Q: What does ωB97M-V//ωB97X-D3(BJ) give for gaseous MoH6 (name: molybdenum hexahydride)?
A: The Mo 4d AO contribution to the excess-electron MO (optimized anion) is 85 %, the H 1s AO contribution to the excess-electron MO (optimized anion) is 9 %, the Mo 5s AO contribution to the excess-electron MO (optimized anion) is 4 % and the rms radius of the anion orbital holding the extra electron after geometry relaxation is 1.4 angstrom.

Q: What does r²SCAN + defect scattering theory give for the point defect N_i in AlRu (Pm-3m) (remark: not checked against measurements)?
A: The residual resistivity increase per at.% of defects, dilute limit is 3.84 μΩ cm per at.%.

Task: estimate the r2SCAN meta-GGA result for a Ga atom (bonded to 4 O; 3.66 Å from the defect) at an O vacancy (charge +2; the missing O was bonded to 2 In and 1 Ga; nearest metals In at 2.2 Å, Ga at 2.3 Å, In at 2.6 Å, In at 3.0 Å and Ga at 3.4 Å) in amorphous In-Ga-Zn oxide (In:Ga:Zn = 3:2:1) (remark: not checked against measurements; a learned potential made the glass; without the cell's charged background, about 0.2 eV higher per unit of positive charge; with the core hole its sign may differ).
Answer: initial-state ΔBE(Ga 1s) vs. the Ga mean in the defect-free film 0.21 eV and change in the atom's initial-state Ga 1s binding energy on introducing the defect 0.16 eV

Q: What does transition-state theory on r²SCAN+rVV10 give for one CO2 molecule in a-SiO2 with OH:Si = 1:6 (Si36O75H6 cell) (at one cell's bottleneck, in a ring of 10 Si and 10 O atoms, centred 1.91 Å from the nearest atom of the undisturbed glass, closest contact O to H 2.18 Å) (remark: not checked against measurements; the glass is a bond-switching model; may hold only below about 10^4 Pa; uncertain by an order of magnitude or more; a real film may be far more permeable)?
A: The log10 of that cell's dilute-gas permeability in mol/(m s Pa) at 25 °C is -31.9.

Task: estimate the LAK result for Y2Ir3Ge5 (Ibam) (r2SCAN structure, axes c < a < b).
Answer: ρ₀λ product along a (constant mean free path approximation) 33.7 ×10⁻¹⁶ Ω m², resistivity–mean free path product for transport along b, constant-λ approximation 27.9 ×10⁻¹⁶ Ω m², ρλ along the c axis at constant λ 30.2 ×10⁻¹⁶ Ω m² and ρ×λ figure of merit (constant mean free path, from the isotropic average of the conductivity tensor) 30.4 ×10⁻¹⁶ Ω m²

Task: estimate the ωB97M-V//ωB97X-D3(BJ) result for the gas-phase dissociation YHEt2⁻ (rearranged) → YEt2 + H⁻ (remark: not checked against measurements).
Answer: dissociation energy at 0 K 2.86 eV

Task: estimate the B2GP-PLYP-D3(BJ)//ωB97X-D3(BJ) result for the gas-phase ion-pair formation e⁻ + MoCl3(OEt) → MoCl3⁻ + OEt⁺ (rearranged) + e⁻ (remark: not checked against measurements).
Answer: minimum energy thermochemically required for the reaction at 0 K 7.38 eV

Q: What does r2SCAN meta-GGA give for the bcc Mo(110) / 3 atomic planes of N-terminated rock-salt TiN(111) / hcp Ru(0001) junction (listed from the bottom up, matched at 14:12:15 surface cells, strained by up to 3.8%, each crystal's close-packed rows turned from the last one's by 0° then 19°) (remark: an idealized interface)?
A: The interplanar separation across the lower Mo/TiN interface is 1.22 angstrom, the minimum Mo–N separation across the lower Mo/TiN interface is 2.07 angstrom and the minimum Mo–Ti separation across the lower Mo/TiN interface is 2.88 angstrom.

Q: What does transition-state theory on optB88-vdW//r²SCAN+rVV10 give for the reaction O-[C5H15N2Si]* + Hf(NMe2)4 → O-Hf(NMe2)3* + [C5H15N2Si]NMe2 (Hf(NMe2)4 = tetrakis(dimethylamido)hafnium) at a full inhibitor layer of tris(dimethylamino)(methyl)silane (bound by SiMe(NMe2)3 + H* → SiC5H15N2* + C2H7N; 1.4 per nm²) on amorphous SiO2 with 4.1 OH per 100 Å² of surface (1.45 nm² cell, gas at 10 Pa) (remark: not checked against measurements; from a constrained structure, not a true saddle; one patch of a glass that a learned potential made; the separated products may be too high; the slab has a lower form; the true top may be higher; with estimated vibrations)?
A: The base-10 logarithm of the per-site net rate in s⁻¹ at 150 °C, assuming no competing reactions is -12.7, the base-10 logarithm of the per-site net rate in s⁻¹ at 250 °C, assuming no competing reactions is -11.4 and the base-10 logarithm of the per-site net rate in s⁻¹ at 350 °C, assuming no competing reactions is -10.5.

Task: estimate the r2SCAN meta-GGA result for zinc on a ruthenium site at an I1-type (0001) stacking fault in Ru (P63/mmc) (remark: not checked against measurements; the reference site may not be converged).
Answer: ΔE_seg (site adjacent to the fault plane, nearest position, negative = segregation favored) -0.304 eV

Task: estimate the DFT (PBEsol) result for P21/c-phase Hf0.5Zr0.5O2 with 12.5% of cation sites Gd, 6.25% of cation sites Ce and 3.12% of O sites vacant to compensate charge (stress-free, one quasi-random Hf13Zr13Gd4Ce2O62 cell) (remark: not checked against measurements).
Answer: shortest lattice parameter of the pseudocubic cell 5.195 angstrom, intermediate-length cell edge in the pseudocubic setting 5.234 angstrom and largest pseudocubic lattice parameter 5.349 angstrom

Q: What does r²SCAN ΔSCF give for an O atom (neighbours Ga at 1.81 Å (which has 3 O), Ga at 1.90 Å (4 O), Zn at 2.09 Å (4 O); 2.7 Å from the defect) at an O vacancy (charge +2; the missing O was bonded to 2 Ga and 1 Zn; nearest metals Ga at 2.3 Å, Zn at 2.7 Å, Ga at 3.2 Å, Ga at 3.4 Å and Zn at 3.5 Å) in amorphous InGaZnO_x (In/Ga/Zn molar ratio 1/3/2) (remark: not checked against measurements; a learned potential made the glass; without the cell's charged background, about 0.2 eV higher per unit of positive charge)?
A: The O 1s XPS binding energy shift vs. the mean over O atoms in the defect-free film is 0.53 eV.

Task: estimate the rev-vdW-DF2 on r²SCAN+rVV10 geometries result for the reaction Si-O + HF → Si-F + H-O of one molecule with one Si-O bond in B/P co-doped amorphous silica (3 B and 2 P per 14 Si, Si28B6P4O75 supercell) (lowest found in a search over such bonds) (remark: the same calculation in r2SCAN+rVV10 missed its lab check on reaction energies; the glass is a bond-switching model).
Answer: ΔE_r with respect to the isolated gas molecule and the empty glass host (exothermic if < 0) -0.63 eV

Task: estimate the HSE06 hybrid DFT result for K on Si's site in GeSi3 (P-4m2) (an ordered alloy, on the 2g site with 2 Si + 2 Ge neighbours at a mean 2.38 Å) (remark: may be too deep; unreliable, as a larger cell changes the relaxation energy greatly; this method missed its lab check on levels).
Answer: relaxation energy for electron capture in charge state +1 0.16 eV and average phonon energy ⟨ħω⟩ for electron trapping at a defect of charge +1 26 meV

Q: What does r2SCAN meta-GGA give for a Ga atom (bonded to 6 O at 1.95 to 2.05 Å) in amorphous InGaZnO_x (In/Ga/Zn molar ratio 2/2/1) (defect-free, quenched sample 7) (remark: such values missed their lab check; a learned potential made the glass; the sign means little, as η is near 1)?
A: The gallium-71 quadrupolar coupling C_Q is -5.1 MHz and the quadrupole asymmetry parameter η is 0.95.

Task: estimate the LAK on r²SCAN geometries result for a Zn atom (bonded to 4 O; to 5 O without the defect; 2.49 Å from the defect) at an O vacancy holding one H (charge +1; as H on metal; the missing O was bonded to 1 Ga and 3 Zn; nearest metals Ga at 1.7 Å, Zn at 1.9 Å, Zn at 2.5 Å, Zn at 2.6 Å and Zn at 3.2 Å) in amorphous InGaZnO_x (In/Ga/Zn molar ratio 1/1/4) (remark: such values missed their lab check; a learned potential made the glass; includes a lasting rearrangement of the glass).
Answer: QCC C_Q for Zn-67 24.8 MHz